Calculated properties

Formula; Case; Theory; Remark; Result
Ga vacancy with added 3 H near the interface of amorphous Al2O3 on amorphous InGaZnO4; 2.2 Å into the amorphous InGaZnO4 from interface 1; TASK; "one site in one model; one charge is only metastable; the glass itself may hold the carrier; the passivant doesn't stay bonded at the defect; the defect moves or rebonds away from this site; includes a wider rearrangement of the stack; its depth differs with its charge; the same calculation in HSE06 missed its lab check"; defect level (+1/0) above EV of a-InGaZnO4 -0.44 eV
near-interface N_O plus H in an a-SiO2/a-InGaZnO4 stack; 1.3 Å into the amorphous InGaZnO4 from interface 1; TASK; "one site in one model; the glass itself may hold the carrier; the passivant doesn't stay bonded at the defect; includes a wider rearrangement of the stack; an unsure charge correction; the same calculation in HSE06 missed its lab check"; defect level (+6/0) above EV of a-InGaZnO4 0.97 eV
Zn substituting for Hf near the a-HfO2/a-InGaZnO4 interface; 0.5 Å into the amorphous HfO2 from interface 2, at a site bonded to 8 O; TASK; "one site in one model; one charge is only metastable; the glass itself may hold the carrier; includes a wider rearrangement of the stack; involves a charge at which the stack's own anions bond to each other; not converged with the cell's size; the same calculation in HSE06 missed its lab check"; defect level (+2/+1) above EV of a-InGaZnO4 0.25 eV